[HISS] CsAlCl₄ (#62), (100) face, 11.6 Å thick layer: ionisation energy = 8.79 eV
[PBEsol] K₂HgCl₄ (#12), (010) face, 4.2 Å thick layer: surface energy per unit area = 0.10 J m-2